compound & symmetry & theory & remark & ΔE$_f$ [eV atom⁻¹] \\
\hline
rhombohedral In$_2$Ga$_2$Al$_3$Sb$_7$ & #160 & PBEsol & - & -0.09 \\
monoclinic CaIr$_2$In$_2$ & #11 & rMS-RPBEl & - & -0.19 \\
tetragonal HfCo$_6$Sn & #123 & r²SCAN & doubtful & 0.02 \\
cubic HfC$_{12}$ & #225 & HSE06 & doubtful: it includes the strain energy of another functional's geometry & 2.42 \\
Cs3NbSe2Te2 & Fmm2 & r2SCAN+rVV10+SOC & - & -1.18 \\
cubic SbGaO$_3$ & #221 & HSE06 & - & -1.12 \\
orthorhombic BaBiCuTe$_2$Se & #36 & PBEsol & - & -0.74 \\
Ir4Co4Si3Ge & Pm & N12 & doubtful: it includes the strain energy of another functional's geometry & -0.55 \\